{"compound": "In2GaAlO6", "space_group": "Cm", "system": "+2.25% uniaxial strain along [010]", "method": "DFT-LDA", "ΔE vs. the undeformed cell [meV atom⁻¹]": 2.993, "σ_uniaxial (tensile > 0) [GPa]": 4.154}
{"compound": "hexagonal gallium mononitride", "system": "ε_biax = +1.5% in the (0001) plane, all other strains zero", "method": "GFN1-xTB (tight binding)", "ΔE vs. the undeformed cell [meV atom⁻¹]": 4.195, "average of the two in-plane principal stresses (tension taken as positive) [GPa]": 3.343}
{"compound": "Ta₃NbV₂N₆", "space_group": "#150", "system": "ε_biax = +1.6% in the (0001) plane, all other strains zero", "method": "GGA-PBE", "ΔE vs. the undeformed cell [meV atom⁻¹]": 11.77, "average of the two in-plane principal stresses (tension taken as positive) [GPa]": 10.57}
{"compound": "ordered MgS₀.₂₅Te₀.₇₅", "space_group": "#115", "system": "ε_biax = +1.5% in the (001) plane, all other strains zero", "method": "GGA-PBE", "ΔE vs. the undeformed cell [meV atom⁻¹]": 3.541, "average of the two in-plane principal stresses (tension taken as positive) [GPa]": 1.197}
{"compound": "2H-tungsten(IV) selenide", "system": "+3% [112̄0] uniaxial strain", "method": "PBE+D3(BJ)", "ΔE vs. the undeformed cell [meV atom⁻¹]": 9.669, "σ_uniaxial (tensile > 0) [GPa]": 5.063}
{"compound": "TiMoSi₄", "space_group": "#22", "system": "+1.5% [001] uniaxial strain", "method": "PET-OMat-S (machine-learned potential)", "ΔE vs. the undeformed cell [meV atom⁻¹]": 3.419, "σ_uniaxial (tensile > 0) [GPa]": 5.209}
{"compound": "Hg₆SeS₂Te₃", "space_group": "#157", "system": "(101̄0) biaxial strain, ε = -2.25%", "method": "GGA-PBEsol", "ΔE vs. the undeformed cell [meV atom⁻¹]": 5.413, "average of the two in-plane principal stresses (tension taken as positive) [GPa]": -1.198}
{"compound": "β-tridymite silicon(IV) oxide", "space_group": "#194", "system": "+1.5% [0001]/[11̄00] shear strain", "method": "GGA-PBE", "ΔE vs. the undeformed cell [meV atom⁻¹]": 0.538, "shearing stress (τ) [GPa]": 0.680}
{"compound": "MgZnGa4O8", "space_group": "F-43m", "system": "+2.4% biaxial strain in the (110) plane", "method": "GGA-PBE", "ΔE vs. the undeformed cell [meV atom⁻¹]": 11.55, "average of the two in-plane principal stresses (tension taken as positive) [GPa]": 7.219}
{"compound": "Lu₄AlNbO₁₀", "space_group": "#9", "system": "ε_biax = +4.5% in the (001) plane, all other strains zero", "method": "MACE-MPA-0 (machine-learned potential)", "ΔE vs. the undeformed cell [meV atom⁻¹]": 33.01, "average of the two in-plane principal stresses (tension taken as positive) [GPa]": 6.780}
{"compound": "TlSe-type In₀.₅Ga₀.₅Se", "system": "(110) biaxial strain, ε = -0.75%", "method": "DFT-LDA", "ΔE vs. the undeformed cell [meV atom⁻¹]": 0.682, "average of the two in-plane principal stresses (tension taken as positive) [GPa]": -0.621}
{"compound": "Ca2SiCO6", "space_group": "R32", "system": "-1.2% biaxial strain in the (0001) plane", "method": "GGA-PBE", "ΔE vs. the undeformed cell [meV atom⁻¹]": 2.015, "average of the two in-plane principal stresses (tension taken as positive) [GPa]": -1.801}
{"compound": "Ir2Se3", "space_group": "Pbcn", "system": "+3% biaxial strain in the (001) plane", "method": "SevenNet-0 (machine-learned potential)", "ΔE vs. the undeformed cell [meV atom⁻¹]": 14.71, "average of the two in-plane principal stresses (tension taken as positive) [GPa]": 4.276}
{"compound": "TbNi₄Si", "space_group": "#65", "system": "ε_biax = +1% in the (001) plane, all other strains zero", "method": "PET-OMat-S (machine-learned potential)", "ΔE vs. the undeformed cell [meV atom⁻¹]": 2.792, "average of the two in-plane principal stresses (tension taken as positive) [GPa]": 3.181}
{"compound": "Hf₂Ti₂AlN₃", "space_group": "#164", "system": "(0001) biaxial strain, ε = -0.75%", "method": "PET-MAD-S 1.6 (machine-learned potential)", "ΔE vs. the undeformed cell [meV atom⁻¹]": 1.646, "average of the two in-plane principal stresses (tension taken as positive) [GPa]": -2.865}
{"compound": "CdHgZr2S6", "space_group": "R32", "system": "-0.8% biaxial strain in the (0001) plane", "method": "GGA-PBEsol", "ΔE vs. the undeformed cell [meV atom⁻¹]": 1.359, "average of the two in-plane principal stresses (tension taken as positive) [GPa]": -1.188}